Calculated properties

With r2SCAN-D4/SMD//B3LYP-D4, we obtain for the aqueous reaction Hf(OH)₃-OSi(OH)₃ + H₃PO₄ (Hf–O cleavage, Hf silicate cluster model) (microsolvated by 3 extra waters, 1 mol/L etchant, metal binds the entering ligand first) (remark: this method missed its lab check; includes the metal's uptake of water; the metal may hold too few waters; forms with a further bridge, which can be much lower, were left out) a Gibbs free energy of association of the separated reactants into the reactant complex at 25 °C of -70.9 kJ mol⁻¹, a free energy of the Hf–O bond-forming transition state TS1 relative to the isolated reactants at 25 °C of -36.4 kJ mol⁻¹, a free-energy difference at 25 °C (first intermediate, with the bond intact and a non-water entering group attached to the metal, minus separated reactants) of -92.1 kJ mol⁻¹, a Gibbs free energy of the second intermediate (bond intact, new non-water ligand on the metal) relative to the separated reactants at 25 °C of -67.4 kJ mol⁻¹, a Gibbs energy ΔG of the Hf–O bond-breaking transition state TS3 at 25 °C referenced to infinitely separated reactants of -41.6 kJ mol⁻¹ and a ΔG of the product complex vs. separated reactants (25 °C) of -61.6 kJ mol⁻¹. With scalar-relativistic LDA, we obtain for the Ca–In pair (neutral atoms, isolated) (CM-frame energies, classical scattering off the repulsive wall of the lowest electronic state found) (remark: not checked against measurements) a diffusion cross section at 100 eV of 4.49 Å², a diffusion cross section at 300 eV of 2.65 Å², a diffusion cross section at 1000 eV of 1.39 Å² and a diffusion cross section at 3000 eV of 0.697 Å². Calculations on an isolated pair of neutral Li and Ca atoms (lowest electronic state found, the interaction energy over the bare nuclei's repulsion) with scalar-relativistic r2SCAN (remark: not checked against measurements) yield a screening function at an interatomic distance of 0.07 Å of 0.630, a screening function at an interatomic distance of 0.1 Å of 0.535, a screening function at an interatomic distance of 0.125 Å of 0.473, a screening function at an interatomic distance of 0.15 Å of 0.423, a screening function at an interatomic distance of 0.2 Å of 0.346 and a screening function at an interatomic distance of 0.25 Å of 0.285. With DFT (PBEsol), we obtain for P21/c HfO₂ with 6.25% of the cations replaced by Ce (epitaxial constraint: polar phase (001), biaxial strain +2%, orientation of lowest energy for this phase, 1 SQS, Hf₃₀Ce₂O₆₄) (remark: not checked against measurements) a film energy relative to the polar orthorhombic phase (Pca2_1) film of -77.6 meV per formula unit. With LAK on r2SCAN geometries, we obtain for an O atom (bonded to 1 In and 2 Zn at 1.89 to 2.11 Å) in InGaZnO₄ in the amorphous phase (undefected host, quenched structure no. 4) (remark: such values missed their lab check; a learned potential made the glass) a ¹⁷O quadrupolar coupling constant C_Q of 4.41 MHz. With DD-PBE0 on HSE06 geometries, we obtain for In on Zn's site next to a vacancy of Zn in wurtzite ZnO in P63mc (charge +1, spin 1, about Cs symmetry, nucleus: O with 3 Zn at 2.00 to 2.02 Å, with the most spin, mean of 2 alike) a ¹⁷O isotropic hyperfine coupling constant of -26.0 MHz, a ¹⁷O dipolar hyperfine coupling T (A∥ = a_iso + 2T) of -62.6 MHz, an oxygen-17 quadrupole coupling constant (QCC) of -13.2 MHz and a site spin magnetisation (Voronoi-cell integration) of 0.855 electrons. With ωB97M-V//ωB97X-D3(BJ), we obtain for the gas-phase dissociative ionization e⁻ + Rh(OAc)2 → Rh(OAc)⁺ + OAc + 2 e⁻ (remark: not checked against measurements) a thermodynamic threshold energy at 0 K of 11.94 eV. With r2SCAN meta-GGA, we obtain for an interstitial hydrogen atom in polar orthorhombic HfO₂ in Pca2₁ (charge +1, C1 symmetry, local vibrational mode: the highest of 3, mainly a stretch of O-H) a ν_anh(0→1) of the uncoupled mode of 3380 cm-1, an anharmonic v = 0 → 2 transition wavenumber of 6564 cm-1, a ν_anh(0→1) with D replacing H of 2495 cm-1, a ν(H)/ν(D) (anharmonic) of 1.354 and a relative anharmonic correction to the harmonic frequency of -5.2 %.